Crystal  Symmetry  System  Method  Remark  Result
C–H bond scission in C5H6* to give C5H5* and H* on Cu(111)  -  -  r2SCAN+rVV10//rev-vdW-DF2  not checked against measurements  reaction energy E_rxn, non-interacting separate adsorbates -0.57 eV
B4 ZnO  -  C substitutional on O, spin state with total moment 0 μB for defect charge +4 and 1 μB for defect charge +3  DD-r2SCAN  the same atoms are lower as another defect; one charge is never the lowest (negative U); an unsure charge correction; from an extrapolated curve; such values missed their lab check  structural relaxation energy of the q = +3 state from the atomic positions of the q = +4 state 1.08 eV; S_HR in charge state +3, from the geometry of charge state +4 57
orthorhombic antipolar Hf0.5Zr0.5O2 (space group No. 61, Pbca) containing strontium on 3.12% of its cation sites and charge-balancing oxygen vacancies on 1.56% of its O sites  -  in-plane cell vectors of the polar phase's (111) plane scaled by -1% biaxial strain, own orientation of lowest energy, one special quasi-random Zr16Hf15SrO63 cell  r2SCAN+rVV10  -  ECN of Sr 6.2; average bond distance of Sr to its bonded neighbors 2.446 Å; ECN of Hf 6.7; average bond distance of Hf to its bonded neighbors 2.123 Å; ECN of Zr 6.7; average bond distance of Zr to its bonded neighbors 2.142 Å
quartz (SiO2)  P3_221  complex of a C substitutional on Si and Li in an interstitial position, lowest-energy structure taken separately for each charge  HSE06 hybrid DFT  the supercell may bias an open shell's anisotropy; not checked against measurements  ε(0/-1) − E_VBM at ΔV/V = -1.5% (hydrostatic) 5.762 eV; ε(0/-1) − E_VBM at ΔV/V = +1.5% (hydrostatic) 5.642 eV; defect level E(0/-1) − E_v, (001) biaxial strain of -2% 5.976 eV; defect level E(0/-1) − E_v, (001) biaxial strain of +2% 5.464 eV; CTL (0/-1) from the valence band edge at -1% strain, [100] uniaxial loading, most favourable orientation 5.753 eV; CTL (0/-1) from the valence band edge at +1% strain, [100] uniaxial loading, most favourable orientation 5.643 eV